DFT results

Ba₅Au(PO₄)₃ (P6₃/m) (temperature: 300, mass of: Au, mass: 20.0) was studied in Boltzmann equation in the hybrid HSE06, with Au's mass set to 20, where its average lattice thermal conductivity at 300 K from the Boltzmann transport equation (HSE06, mass of one element changed) equals 0.79 W/mK, its largest principal value of the HSE06 BTE lattice thermal conductivity tensor at 300 K after mass substitution on one element equals 0.88 W/mK, its smallest principal value of the HSE06 BTE lattice thermal conductivity tensor at 300 K with the mass of one element artificially altered equals 0.75 W/mK, its phonon thermal conductivity anisotropy (highest/lowest direction) at 300 K from the Boltzmann equation in HSE06, with mass substitution on one element equals 1.16, its average isotopically pure lattice thermal conductivity at 300 K (BTE, HSE06, atomic mass of one element changed) equals 0.80 W/mK and its mean relative phonon linewidth at 300 K (BTE, HSE06, one element's mass changed) equals 7.28 %.
BaSnIr₂O₆ (C2/m) (temperature: 300, mass of: Ba, mass: 40.0) was studied in Boltzmann equation in the hybrid HSE06, with Ba's mass set to 40, where its average lattice thermal conductivity at 300 K from the Boltzmann transport equation (HSE06, mass of one element changed) equals 17.56 W/mK, its largest principal value of the HSE06 BTE lattice thermal conductivity tensor at 300 K after mass substitution on one element equals 25.74 W/mK, its smallest principal value of the HSE06 BTE lattice thermal conductivity tensor at 300 K with the mass of one element artificially altered equals 3.64 W/mK, its phonon thermal conductivity anisotropy (highest/lowest direction) at 300 K from the Boltzmann equation in HSE06, with mass substitution on one element equals 7.08, its average isotopically pure lattice thermal conductivity at 300 K (BTE, HSE06, atomic mass of one element changed) equals 17.82 W/mK and its mean relative phonon linewidth at 300 K (BTE, HSE06, one element's mass changed) equals 0.84 %.
Within Boltzmann equation in the hybrid HSE06, with Ru's mass set to 192.2, RuSeS (P213) (temperature: 300, mass of: Ru, mass: 192.2) is found to have an average lattice thermal conductivity at 300 K from the Boltzmann transport equation (HSE06, mass of one element changed) of 31.73 W/mK, a largest principal value of the HSE06 BTE lattice thermal conductivity tensor at 300 K after mass substitution on one element of 31.73 W/mK, a smallest principal value of the HSE06 BTE lattice thermal conductivity tensor at 300 K with the mass of one element artificially altered of 31.73 W/mK, a phonon thermal conductivity anisotropy (highest/lowest direction) at 300 K from the Boltzmann equation in HSE06, with mass substitution on one element of 1.00, an average isotopically pure lattice thermal conductivity at 300 K (BTE, HSE06, atomic mass of one element changed) of 35.58 W/mK and a mean relative phonon linewidth at 300 K (BTE, HSE06, one element's mass changed) of 0.24 %.